| Formula | Symmetry | System | Method | Remark | top zone-centre optical mode [cm^-1] |
|---|---|---|---|---|---|
| Hf5Cr | Cmmm | in the Ti5Cr lattice | DFT (PBEsol) | without LO-TO splitting | 262 |
| Y6InSnC2 | Fm-3m | - | MACE-MPA-0 (machine-learned potential) | without LO-TO splitting | 450 |
| ordered Ge0.625Si0.375 | R3m | - | GFN1-xTB (tight binding) | without LO-TO splitting | 328 |
| Ag2ZrF6 | P-31m | - | SevenNet-l3i5 (machine-learned potential) | without LO-TO splitting | 561 |
| PtMn3B2 | Fmm2 | - | HSE06 hybrid DFT | without LO-TO splitting | 501 |
| La5YAu4Cd2 | I4mm | in the La5YAu4Zn2 lattice | r2SCAN meta-GGA | without LO-TO splitting | 144 |
| FrKAg2Te2 | P-3m1 | - | PET-MAD-S 1.6 (machine-learned potential) | without LO-TO splitting | 130 |
| CaNi3B | P4mm | in the CaPt3B lattice | SevenNet-l3i5 (machine-learned potential) | doubtful: a control may not isolate what it is meant to, or may not be quite as described; without LO-TO splitting | 491 |
| HfWPtS6 | P3m1 | - | r2SCAN+rVV10 | without LO-TO splitting | 360 |
| BaMn2Bi2 | I4/mmm | at 1 GPa | DFT (PBEsol) | without LO-TO splitting | 195 |
| Ti3ReNi2 | P4/mmm | +3% uniaxial strain along [100], other dimensions held | r2SCAN meta-GGA | without LO-TO splitting | 307 |
| SiSSe | Cmmm | external pressure of 4 GPa | rev-vdW-DF2 | without LO-TO splitting | 581 |